Computed values

Compound & Space group & Method & Result & measured \\
\hline
cubic calcium hexafluorozirconate & - & SCAN & formation energy from the elements -4.13 eV/atom & - \\
Ba$_{3}$Mn$_{2}$As$_{2}$Te$_{2}$ & R$\bar{3}$m & HSE06 & calculated band-gap energy 1.35 eV & - \\
Cu2MnAl-type Fe$_{2}$CrGa & - & PBEsol & net magnetization 0.25 μB/atom & saturation moment per atom 0.65 μB (L2_1) \\
LiMnC & Pbcm & r2SCAN & shear modulus 57 GPa; Young's modulus E 142 GPa & - \\